{"compound": "atomic F adsorbed on amorphous Si2N2O with 1.7 NH2, 3.4 OH and 3.4 NH per nm²", "system": "coverage 0.85 per nm²", "method": "RPBE-D3//r²SCAN+rVV10", "remark": "not checked against measurements; one small patch, and a learned potential made the glass; the surface is metastable, as it has a lower form; a bond of the surface opens", "adsorption energy (negative if bound) [eV]": -3.27, "adsorption energy (against half a free F2 molecule) [eV]": -2.30}
{"compound": "interstitial H segregated to the B20 CoSi(001)/TiN(111) interface with N termination of the TiN", "system": "one solute atom per 1.15 nm², matched at 6:15 surface cells, rotated by 0°, TiN strained by 1.5% and -2.4%", "method": "r²SCAN", "remark": "not checked against measurements; an idealized interface, with no sites tried inside the TiN; may not be fully relaxed; the host has moments that may be an artifact; the interface was relaxed in a higher electronic state", "free-surface segregation energy from an interstitial site in bulk CoSi (negative if bound) (solute on the CoSi fracture surface) [eV]": -1.29}